Computed values

With PBEsol on r²SCAN+rVV10 geometries, we obtain for a (001)-oriented anatase TiO2/SiO2 superlattice (3 and 1 cation planes in turn, stress-free, space group C2, the ideal anatase cell's axes a ≤ b) (remark: this method missed its lab check) an ε∞,aa of 5.80, a high-frequency dielectric constant along b of 5.80 and a clamped-ion dielectric constant in the c direction of 5.61.

Calculations on a rutile TiO2/GeO2 (100) superlattice (2 and 1 cation planes in turn, stress-free, space group Pnnm, the ideal rutile cell's axes) with PBEsol on r²SCAN+rVV10 geometries (remark: this method missed its lab check) yield an ε∞,aa of 5.94, a high-frequency dielectric constant along b of 5.95 and a clamped-ion dielectric constant in the c direction of 7.50.

Calculations on anatase TiO2 co-doped with 1 Sr substituting for Ti and 2 interstitial H per 16 formula units (stress-free C2 structure, lowest-energy arrangement identified, parent anatase axes, a ≤ b) with PBEsol on r²SCAN+rVV10 geometries (remark: this method missed its lab check) yield an ε∞,aa of 6.29, a high-frequency dielectric constant along b of 6.29 and a clamped-ion dielectric constant in the c direction of 5.81.

With DFT-LDA, we obtain for rutile TiO2 ((111) film clamped to the lattice of SnO2, space group Cc, the ideal rutile cell's axes a ≤ b) (remark: the same calculation in PBEsol on the r2SCAN+rVV10 structure missed its lab check) an ε∞,aa of 6.45, a high-frequency dielectric constant along b of 6.45 and a clamped-ion dielectric constant in the c direction of 8.18.

With DFT-LDA, we obtain for Ruddlesden-Popper Sr3Hf2O7 ((001) film at -2% biaxial strain, space group C2/c, the ideal Ruddlesden-Popper cell's axes a ≤ b) (remark: the same calculation in PBEsol on the r2SCAN+rVV10 structure missed its lab check) an ε∞,aa of 4.25, a high-frequency dielectric constant along b of 4.25 and a clamped-ion dielectric constant in the c direction of 4.29.

Calculations on a (001) superlattice of rutile TiO2 and ZrO2 (2 and 1 cation planes in turn, stress-free, space group C2/c, the ideal rutile cell's axes a ≤ b) with GGA-PBEsol (remark: the same calculation in PBEsol on the r2SCAN+rVV10 structure missed its lab check; the rutile cell can't hold a distortion that may lower it) yield an ε∞,aa of 6.34, a high-frequency dielectric constant along b of 6.34 and a clamped-ion dielectric constant in the c direction of 7.35.

With GGA-PBEsol, we obtain for perovskite-phase SrTiO3 with 1 calcium substituted for titanium and 1 oxygen vacancy for every 8 formula units (most favorable arrangement found, cell and ions relaxed, space group P1, referred to pseudo-cubic axes a ≤ b ≤ c) (remark: the same calculation in PBEsol on the r2SCAN+rVV10 structure missed its lab check) an ε∞,aa of 5.40, a high-frequency dielectric constant along b of 5.45 and a clamped-ion dielectric constant in the c direction of 5.39.

Calculations on (Ga, W) co-doped anatase TiO2 (2 Ga_Ti + 1 W_Ti in 8 f.u.) (most stable configuration found, fully relaxed cell, Cm symmetry, parent anatase axes a ≤ b) with PBEsol on r²SCAN+rVV10 geometries (remark: this method missed its lab check) yield an ε∞,aa of 6.00, a high-frequency dielectric constant along b of 5.94 and a clamped-ion dielectric constant in the c direction of 5.65.

With GGA-PBEsol, we obtain for a (001) superlattice of perovskite SrTiO3 and SrHfO3 (1 and 1 cation planes in turn, stress-free, space group Pc, pseudocubic axes a ≤ b) (remark: the same calculation in PBEsol on the r2SCAN+rVV10 structure missed its lab check; its symmetry isn't settled) an ε∞,aa of 5.01, a high-frequency dielectric constant along b of 5.01 and a clamped-ion dielectric constant in the c direction of 5.17.

Calculations on the Ruddlesden-Popper phase Sr3Ti2O7 ((001) film at +2% biaxial strain, space group Cmc21, the ideal Ruddlesden-Popper cell's axes a ≤ b) with DFT-LDA (remark: the same calculation in PBEsol on the r2SCAN+rVV10 structure missed its lab check; functionals give different space groups) yield an ε∞,aa of 5.38, a high-frequency dielectric constant along b of 5.38 and a clamped-ion dielectric constant in the c direction of 5.27.

With PBEsol on r²SCAN+rVV10 geometries, we obtain for TiO2 (structure type: anatase) (I41/amd symmetry, no external stress, undistorted anatase cell axes, a ≤ b) (remark: this method missed its lab check) an ε∞,aa of 6.87, a high-frequency dielectric constant along b of 6.87 and a clamped-ion dielectric constant in the c direction of 6.28.

Calculations on Ruddlesden-Popper Sr4Ti3O10 with 1 Al and 1 Nb substituting for Ti per 2 formula units (lowest arrangement found, stress-free, space group C2/m, the ideal Ruddlesden-Popper cell's axes a ≤ b) with DFT-LDA (remark: the same calculation in PBEsol on the r2SCAN+rVV10 structure missed its lab check; its symmetry isn't settled) yield an ε∞,aa of 5.30, a high-frequency dielectric constant along b of 5.30 and a clamped-ion dielectric constant in the c direction of 5.07.